Computed values

low-density a-InGaZnO₄ model with ρ = 5.24 g·cm⁻³, In atom (bonded to 4 O at 2.04 to 2.28 Å), quenched, defect-free, sample ID 2 | DFT (r2SCAN) (remark: such values missed their lab check, which had only other elements; a learned potential made the glass) | ¹¹⁵In NQCC (C_Q) -425 MHz | EFG asymmetry parameter η 0.48